Simulation summary

- KBa2O6At in R-3, #148: DFT-r2SCAN electron band mass 0.78 m₀
- LaCd2 in Fd-3m: DFT-HSE06 frequency of the lowest Γ-point optical mode (negative values denote imaginary frequencies) 66.77 cm-1
- KVOBr3Cl in P1, +1.5% biaxial strain in the (001) plane: DFT-r2SCAN (remark: without LO-TO splitting) highest phonon wavenumber at q = 0 (without LO–TO splitting) 1022 cm-1
- ordered Ba0.5Sr0.5Te in R-3m, #166: DFT-r2SCAN atomic volume 41 Å^3/atom
- BeIn2SiN4 in I-42m, #121: DFT-PBEsol ΔEf -0.5 eV per atom
- InGaAlAs3 in Cm: mBEEF reciprocal of the direction-averaged inverse hole effective mass 0.154 m₀
- ordered Hf0.5Zr0.5O2 in I-4m2, #119, pressure: 2.5 GPa: DD-r2SCANH theoretical energy band gap 6.7 eV
- Ba2GeSiN4 in I-4, #82: DFT-PBEsol (remark: without LO-TO splitting) highest phonon wavenumber at q = 0 (without LO–TO splitting) 856 cm-1
- Ti3Cu3SiGe2 in P-62m, #189: DFT-r2SCAN theoretical energy band gap 0.0 eV
- Cu2ZnSiS4 in Pc, #7: DD-r2SCANH theoretical minimum direct band gap 3.271 eV [measured: Cu2ZnSiS4 (wurtz-stannite, Pmn21): smallest direct gap = 3.32 eV (300 K)]
- Rb2MgICl3 in Immm, #71: r2SCAN+D3(BJ)-ATM atomic volume 33 Å^3/atom
- Ta2NbB6 in P6/mmm, #191: DFT-r2SCAN D(E) averaged from about 0.2 eV below to about 0.2 eV above EF 0.311 states/eV per atom
- GaAlInB2N5 in Cm, #8: DFT-PBEsol incompressibility 225 GPa
- InGaPSb in Pmm2, #25: HISS theoretical minimum direct band gap 0.955 eV
- TiTaWMo in Pmmm, #47: DFT-HSE06 D(E) averaged from about 0.2 eV below to about 0.2 eV above EF 1.029 states/eV per atom, average band velocity magnitude at EF 5.542 10⁵ m/s
- NbPtCu in P-6m2, #187: DFT-HSE06 incompressibility 221 GPa
- CO2 in Cc, #9: DFT-HSE06 theoretical minimum direct band gap 9.725 eV
- InGaO3 in Cmc21, #36, +0.75% uniaxial strain parallel to [100]: r2SCAN+D3(BJ) largest Ga–ligand distance in the first coordination shell 1.965 Å, mean transverse strain ε_trans -0.393 %
- ordered Ta0.5Nb0.5P in Pmm2, #25, +0.75% equibiaxial strain in (010): DFT-PBEsol theoretical energy band gap 0.0 eV
- Li2TiCl6 in R-3, #148: rev-vdW-DF2 theoretical energy band gap 2.0 eV
- InGa2Al2N5 in I-4m2, #119: DFT-r2SCAN theoretical energy band gap 1.9 eV
- 3R-TaSe2, [1-100]–[11-20] shear strain: +1.5%: r2SCAN+D3(BJ) nearest-neighbor distance averaged over all atoms 2.585 Å, minimum distance from Se to its nearest neighbors 2.584 Å, largest Se–ligand distance in the first coordination shell 2.599 Å
- SnHg4Se2Te3 in R3m, #160, in the SnPb4Se2Te3 lattice: DFT-PBEsol (remark: without LO-TO splitting) highest phonon wavenumber at q = 0 (without LO–TO splitting) 150 cm-1
- Al3GaP2As2 in Amm2, #38, +0.8% uniaxial strain parallel to [100]: DFT-HSE06 theoretical minimum direct band gap 2.118 eV